Simulation summary

Q: What does DFT-r2SCAN give for Sc2CuZn (Fm-3m, No. 225)?
A: The Re ε_r at 633 nm wavelength is 0.32 and the absorptive part ε_2 of the complex permittivity for 633 nm light is 11.

Q: What does DFT-r2SCAN give for Y2NiAg (Amm2, No. 38)?
A: The Re ε_r at 633 nm wavelength is -5.0 and the absorptive part ε_2 of the complex permittivity for 633 nm light is 18.